Computed values

crystal, space group, system, theory, shortest C-Mo distance [Å]
cubic molybdenum, "Im-3m, no. 229", "substitutional-interstitial Mg-C pair (Mg on the Mo site), cell with 108 lattice sites, defect–defect distance 3.50 Å, 2 bridging host atoms, C 6-fold coordinated to Mo", r²SCAN, 1.95